DFT results

| compound | space group | method | result |
|---|---|---|---|
| trigonal Ti3GeCN | P-3m1, #164 | DFT-r2SCAN | width of the hyperbolic region 0.00 eV; mean imaginary part of the interband dielectric function from 800 to 2500 nm 47 |
| tetragonal La2Ni4GaSn3 | P-4m2, #115 | DFT-r2SCAN | resistivity–mean free path product along the worst axis 25.7 ×10⁻¹⁶ Ω m² |